First-principles data

When the gas-phase dissociative ionization e⁻ + LaEt2(OH) → LaEt2 + OH⁺ + 2 e⁻ is calculated with ωB97M-V//ωB97X-D3(BJ) (remark: not checked against measurements), the thermochemical onset at 0 K is 18.45 eV.
We ran HSE06 on r²SCAN+rVV10 geometries on layered hexagonal GaN alloyed with Mg and Hf (16.7% and 16.7% of the cation sublattice, respectively), flat layers imposed (pinned to the wurtzite polymorph's (0001) surface mesh, biaxial in-plane strain of 0%, cation disorder from a single Ga32Mg8Hf8N48 SQS) (remark: not checked against measurements) and found that its valence-band edge referenced to that of the wurtzite film, with anion-site alignment is 0.50 eV and its ΔE_c (conduction-band edge minus that of the wurtzite film, anion-referenced) is 0.33 eV.
We ran HSE06 on Ga on Al's site next to Mg on Al's site in α-Al2O3 (space group R-3c) (charge +1, spin 1, about C1 symmetry, nucleus: Mg with 6 O at 1.94 to 2.34 Å, part of the defect, 2.34 Å from the atom with the most spin) (remark: the isotropic part lacks core polarization) and found that its magnesium-25 hyperfine interaction along the principal axis of weakest coupling is 0.57 MHz, its intermediate-magnitude principal value of the ²⁵Mg hyperfine tensor is 1.42 MHz and its largest-magnitude ²⁵Mg A-tensor eigenvalue is 1.47 MHz.
When a nitrogen substitutional adjacent to an indium substitutional in diamond-cubic germanium (space group Fd-3m, no. 227) (at the experimental lattice parameters, charge state 0, C_3v symmetry) is calculated with r2SCAN, the average N–Ge bond length (3 bonds of the defect N, 64-site supercell, single k-point) is 2.069 Å and the total spin magnetic moment is 0 μ_B.
We ran r²SCAN ΔSCF on r²SCAN+rVV10 geometries on a C atom (in a molecule with no bond to the surface; bonded to H, 2 C and Hf; one of 5 alike) of intact adsorbed HfCp(NMe2)3 on Si3N4(0001) (β phase, NH2: 6.0 nm⁻², NH: 6.0 nm⁻²) (adsorbed at a surface density of 0.67 × 10¹⁴ per cm²) (remark: not checked against measurements) and found that its C 1s binding energy shift relative to C bonded to H, 2 C and Hf in gas-phase HfCp(NMe2)3 is -0.78 eV, its initial-state part of the C 1s shift (relative to C bonded to H, 2 C and Hf in gaseous HfCp(NMe2)3) is -0.02 eV and its C 1s final-state (relaxation) shift relative to C bonded to H, 2 C and Hf in gas-phase CpHf(NMe2)3 is -0.76 eV.
When the reaction SiH4* → SiH3* + H* on Ni-terminated δ-Ni2Si(100) (axes b < a < c) precovered with 2.9 PF3 per nm² (1.05 nm² cell) is calculated with harmonic transition-state theory on RPBE//rev-vdW-DF2, the lg(k_fwd/s⁻¹) at 200 °C is 13.0, the lg(k_fwd/s⁻¹) at 300 °C is 13.1, the lg(k_fwd/s⁻¹) at 400 °C is 13.1 and the log10 of the reactive sticking coefficient at 300 °C, neglecting site blocking by the layer is 0.0.
We ran r2SCAN on Pt_i diffusion in tungsten semicarbide (space group P-31m, no. 162) and found that its net Bader charge of the Pt atom in the transition state is -0.79 e, its local magnetic moment on Pt in the transition state is 0 μ_B, its relaxation volume ΔV_rel at the transition state is 17.2 Å3, its shortest Pt–C separation in the transition-state geometry is 2.23 Å and its shortest Pt–W separation in the transition-state geometry is 2.41 Å.
We ran PBEsol on W-doped Σ27 (115)[1-10] symmetric tilt grain boundary in fcc Cu (number of solute atoms per unit GB area = 1.0 nm⁻²) (remark: the same calculation in r2SCAN missed its lab check; may depend on the cell's size) and found that its strongest-binding-site segregation energy, relative to the most stable site in bulk Cu (negative if bound) is -0.42 eV.
We ran ωB97M-V/SMD//B3LYP-D4 with 12 explicit outer waters on the complexation equilibrium [Pd(H2O)4]²⁺ + Br⁻ ⇌ [PdBr(H2O)3]⁺ + H2O in water (remark: this method missed its lab check; the method's mean absolute error on like measurements is 2.5 log units; a structure keeps a stray imaginary mode) and found that its log K for binding at 25 °C is 5.1 and its standard Gibbs energy of reaction (Δ_rG°) at 25 °C is -29.0 kJ/mol.
We ran LDA on a parallel bilayer of GaSe sliding from AbbA BccB to AbbA CaaC stacking (at -4% biaxial strain, sites lettered from the bottom, anions in capitals) (remark: not checked against measurements) and found that its 2D elastic coefficient C11 for an individual layer is 105.8 N/m and its 2D elastic coefficient C12 for an individual layer is 31.6 N/m.
We ran r²SCAN+rVV10 on HCOOH over fluorinated rutile SnO2(110) bearing F at 4.7 nm⁻² in terminal and 4.7 nm⁻² in bridging sites (non-dissociative adsorption, θ = 0.78 nm⁻²) and found that its shortest adsorbate–surface O–Sn distance is 2.25 Å, its smallest H-acceptor separation among adsorbate-donated O-H···F hydrogen bonds is 1.67 Å, its largest Δd(C-O) on adsorption is -0.054 Å, its largest Δd(O-H) on adsorption is 0.023 Å and its largest Δd(C-H) on adsorption is -0.005 Å.
We ran r2SCAN on a Zn atom (bonded to 4 O; 2.48 Å from the defect) at interstitial H (charge -1; as H on metal; nearest metals Zn at 1.7 Å, In at 1.9 Å, Zn at 2.5 Å, Ga at 2.9 Å and In at 3.2 Å) in amorphous phase of In-Ga-Zn-O with 5:1:3 cation stoichiometry (remark: such values missed their lab check; a learned potential made the glass; usually not the lowest form at this charge) and found that its ⁶⁷Zn C_Q is -23.8 MHz and its electric-field-gradient (EFG) asymmetry η is 0.72.
We ran HSE06 on an O vacancy (charge +1; the missing O was bonded to 3 Ga; nearest metals Ga at 1.6 Å, Ga at 1.9 Å, Ga at 2.1 Å, Zn at 3.2 Å and Ga at 3.2 Å) in amorphous Ga-Zn-O with Ga:Zn = 2:1 (remark: not checked against measurements; a learned potential made the glass) and found that its E(q) − [E(q+1) + E(q−1)]/2 (positive means charge state q is never stable) is 1.29 eV.
When an oxygen monovacancy adjacent to substitutional aluminum on the lanthanum site in hexagonal lanthana (space group P-3m1, no. 164) (charge +1, spin 1/2, on the O site with 6 La at a mean 2.73 Å, about Cs symmetry, nucleus: La with 7 O at 2.32 to 2.73 Å, 7.43 Å from the atom with the most spin, mean of 2 alike) is calculated with PBEsol on HSE06 geometries, the net spin within the atom's Voronoi cell is 0.002 electrons.
We ran HSE06 ΔSCF on r²SCAN geometries on substitutional zinc on the aluminum site adjacent to substitutional gallium on the aluminum site in w-aluminum nitride (charge -1, atom: Ga with 4 N at 1.91 to 1.96 Å, part of the defect) (remark: such values missed their lab check, which had only other elements) and found that its Ga 2p binding energy minus that of gallium substituting for aluminum in charge state 0 is -0.61 eV.
When the oxidative addition Ir(CH2CHCH2)(CO)3(g) + HI(g) → IrH(CH2CHCH2)I(CO)3(g) is calculated with ωB97M-V//ωB97X-D3(BJ) (remark: this method missed its lab check on transition metals' reaction enthalpies; the path may end in a higher isomer of the product), the molar reaction enthalpy Δ_rH at T = 298 K is -73.4 kJ/mol, the Gibbs free energy of reaction at 100 °C and 1 bar is -21.9 kJ/mol, the Gibbs free energy of reaction at 200 °C and 1 bar is -7.4 kJ/mol, the Gibbs free energy of reaction at 300 °C and 1 bar is 7.2 kJ/mol and the Gibbs free energy of reaction at 400 °C and 1 bar is 21.8 kJ/mol.
When the removal of one surface atom as H2O(g) on surface-hydroxylated bixbyite Y2O3(111) (3.1 × 10¹⁴ bridging OH/cm²) after HCl uptake of 4.1 × 10¹⁴ cm⁻² (surface unit cell of 1.94 nm²) is calculated with HSE06//r²SCAN+rVV10 (remark: not checked against measurements; a rebuilt layer, which a real surface needn't reach; an upper bound), the removal energy of the most easily removed site found, with surface species providing any ligands is 0.48 eV.
When AlH3(N(CH3)3) on Al/Co-terminated CoAl(110) with 6.6 CO nm⁻² preadsorbed (0.91 nm² surface supercell) is calculated with RPBE//rev-vdW-DF2 (remark: the same calculation in rev-vdW-DF2 missed its lab check on clean surfaces), the adsorption energy (negative values indicate binding) is -1.42 eV.
We ran r2SCAN on a Ga atom (neighbours O at 1.85, 1.86 and 1.87 Å; H at 1.62 Å; nearest metal Ga at 3.05 Å; 1.62 Å from the defect) at an O vacancy holding one H (charge +1; as H on metal; the missing O was bonded to 2 In and 2 Ga; nearest metals Ga at 1.9 Å, Ga at 2.2 Å, In at 2.4 Å, In at 2.4 Å and Zn at 3.5 Å) in amorphous phase of In-Ga-Zn-O with 2:3:1 cation stoichiometry (remark: such values missed their lab check; a learned potential made the glass) and found that its gallium-71 quadrupolar coupling C_Q is 8.4 MHz and its electric-field-gradient (EFG) asymmetry η is 0.41.
When a single In adatom at a B step (with a triangular microfacet) of Ru(0001) is calculated with r²SCAN+rVV10 (remark: this method missed its lab check on barriers; the program warned about an electronic state; the slab's magnetism may be an artefact), the hopping barrier for interlayer transport down the step, measured from the upper-edge site is 0.399 eV.
We ran r²SCAN+rVV10 on a free-standing (211) film of 5 cation layers cut from antipolar orthorhombic (Pbca) Hf0.5Zr0.5O2 (indexed on a 10.0 × 5.2 × 5.1 Å cell, Hf and Zr in alternate planes, at +3% biaxial strain, bare) (remark: not checked against measurements) and found that its bulk energy difference ΔE (equally strained parent crystal minus unstrained monoclinic P21/c) is 92.8 meV per cation.
When substitutional rhodium on the gallium site in wurtzite gallium(III) nitride (charge +2, atom: N with 1 Rh at 1.92 Å and 3 Ga at 2.02 Å, 1.9 Å from the defect) is calculated with r²SCAN ΔSCF (remark: such values missed their lab check), the initial-state component of the nitrogen 1s XPS chemical shift, referenced to the defect-free host is 2.15 eV.
We ran PBEsol on interstitial C next to a vacancy of Al in Al8Mo3 (space group C2/m) (vacancy on the 4i Al site whose nearest neighbor is Al at 2.68 Å, cell with β = 101°) (remark: not checked against measurements; it's magnetic in only some functionals) and found that its E_f − E_f,min for C sites, Al-rich limit bounded by zero native defect formation energy is 1.86 eV, its E_f − E_f,min for C sites, Mo-rich limit bounded by zero native defect formation energy is 0.95 eV and its E_f − E_f,min for C sites at mid-range chemical potentials is 1.40 eV.
We ran CCSD(T)//ωB97X-D3(BJ) on the gas-phase ion-pair formation e⁻ + ReO(NMe2) → ReO⁻ + NMe2⁺ (rearranged) + e⁻ (remark: not checked against measurements; some of this molecule's thresholds have a large triples correction) and found that its thermochemical onset at 0 K is 8.09 eV.